Calculations on KCaBiI₆ (space group P312) with MACE-MPA-0 (machine-learned potential) yield an energy of formation of -1.26 eV/atom.

With hybrid DFT (HSE06), we obtain for MgCd₂S₂Te (space group P3m1) (at 6 GPa) a change in volume of -9.391 %.

With DFT-PBEsol, we obtain for Sr3Sc2Ag2O5Se2 (space group I4/mmm) a mean electron mass of 0.32 m_e.

With DFT-PBEsol, we obtain for InGa₅P₃As₃ (space group P3m1) a calculated smallest direct gap of 0.251 eV.

With DFT (r2SCAN), we obtain for MnSc₂S₂Se₂ (space group P1) (remark: doubtful) a hole mass (harmonic mean over directions) of 1.912 m_e.

Calculations on NiCuIn (space group F-43m) with hybrid DFT (HSE06) yield a bulk modulus of 95 GPa.

With Stillinger-Weber (force field), we obtain for Cd₅S₄Te (space group P3m1) an elastic constant C44 of 32.24 GPa, a Poisson's ratio (Hill average) of 0.250, a longitudinal speed of sound in a polycrystal of 4.506 km/s, a transverse speed of sound in a polycrystal of 2.600 km/s and an elastic Debye temperature of 288.4 K.

With r²SCAN+SOC, we obtain for LaInSi₂ (space group P-3m1) (-1.5% biaxial strain in the (11-20) plane) a calculated band gap of 0.00 eV.

Calculations on W₄AlGe (space group I422) (on the lattice of Ta4AlGe) with DFT-PBEsol (remark: without LO-TO splitting) yield a top optical phonon of 412 cm-1.

Calculations on FeScF₆ (space group R-3) with r²SCAN+rVV10 yield an energy of formation of -3.45 eV/atom.

Calculations on Sr₂PtTeO₆ (space group C2/m) with PET-OMAD-S (machine-learned potential) yield a shear modulus (Hill average) of 49.40 GPa, a Young's modulus (Hill average) of 130.1 GPa, a Poisson's ratio (Hill average) of 0.316, a longitudinal speed of sound in a polycrystal of 5.117 km/s, a transverse speed of sound in a polycrystal of 2.652 km/s and an elastic Debye temperature of 366.3 K.

Calculations on Ba5SSe4 (space group Immm) with OFR2 (remark: doubtful) yield a mean electron mass of 0.42 m_e.